DFT results

r2SCAN predicts that amorphous Ru80P20 with one Ru atom replaced by Ta (mean over sites) (remark: not checked against measurements; a learned potential made the glass; sites were chosen for an easy hop of the host's atom) has a binding energy to a neighbouring Ru vacancy (positive if they attract) of 0.18 eV and a barrier to hop into a neighbouring Ru vacancy of 0.60 eV.